{"compound": "bare TiN(100)", "system": "reaction [C4H7O2]* + MoCl5 → Cl* + [C4H7O2]MoCl4* at a full inhibitor layer of butanoic acid (bound by nPrCOOH → C4H7O2* + ½ H2; 5.6 per nm²), 1.78 nm² cell, gas at 10 Pa", "method": "transition-state theory on rev-vdW-DF2//r2SCAN+rVV10", "remark": "not checked against measurements; each molecule is taken to wait as the bound ion; from a constrained structure, not a true saddle; with estimated vibrations", "base-10 logarithm of the reactive sticking coefficient, 400 °C": -25.9}
{"compound": "amorphous SiO2 with 4.1 OH per nm²", "system": "reaction O-H* + Ru(acac)3 → O-Ru(acac)2* + Hacac (Ru(acac)3 = tris(acetylacetonato)ruthenium) at a full inhibitor layer of (dimethylamino)trimethylsilane (bound by SiMe3(NMe2) + H* → SiC3H9* + C2H7N; 2.8 per nm²), less one molecule per cell,, 1.45 nm² cell, gas at 10 Pa", "method": "transition-state theory on HSE06-D3(BJ)//r2SCAN+rVV10", "remark": "not checked against measurements; from a constrained structure, not a true saddle; one patch of a glass that a learned potential made; the slab has a lower form; the top may be a constrained point on the way into the layer; with estimated vibrations", "base-10 logarithm of the reactive sticking coefficient, 250 °C": -19.1}